Simulation summary

Sc2SiO5 (Cmc21)
functional: DFT-r2SCAN
E_f: -3.48 eV atom⁻¹

CuNbVO6 (P1)
functional: DFT-HSE06
atomic volume: 14.3 Å^3/atom

ZrAuAl2 (P4/mmm), on the lattice of ZrAuGa2
functional: DFT (LDA)
electronic density of states near the Fermi level (within about 0.2 eV): 0.390 states/eV per atom
mean Fermi velocity ⟨vF⟩: 6.095 10⁵ m/s

Cd5PbTe6 (R3, rhombohedral)
functional: DFT-PBEsol
remark: doubtful
average electronic part of the relative permittivity: 8.876
isotropically averaged refractive index n(λ → ∞): 2.979